DFT results

CoNiRhV (No. 47) / PBEsol / magnetic moment 0.2 μB/atom
C2I4O2Pt2 (C2/c) / HSE06+D3 / shortest distance from C to its first shell of neighbours 1.138 Å / longest distance from C to its first shell of neighbours 1.138 Å